A surface Ru atom (bonded to 9 Ru, and to C and Si of the adsorbate; 0.1 Å above the adsorbate-free surface's top heavy atom) beside reacted SiMe3Cl (split into C3H9Si (on Ru) and Cl (on Ru)) on clean Ru(0001) surface (0.99 nm⁻² coverage) was studied in RPBE ΔSCF on r2SCAN+rVV10 geometries (remark: its lab check passed, but had no case like this; other products may be lower), where its core-level Ru 3d5/2 binding energy (from the Fermi level, calibrated to one measured line) equals 279.74 eV and its core-level Ru 3d5/2 binding-energy shift (relative to the substrate's own line) equals -0.25 eV.